First-principles data

[r2SCAN+D4] InGaS2, sheet (remark: doubtful): CBM depth below vacuum = 4.44 eV
[r2SCAN meta-GGA] delafossite CuInO2(11-20) surface, thickness t = 6.7 Å: CBM depth below vacuum = 4.10 eV
[LAK] SnSSe (P3m1), sheet, 4 layers (remark: doubtful): CBM depth below vacuum = 5.43 eV
[DFT (PBE)] Sb2STe2, two-dimensional crystal (remark: doubtful): CBM depth below vacuum = 4.80 eV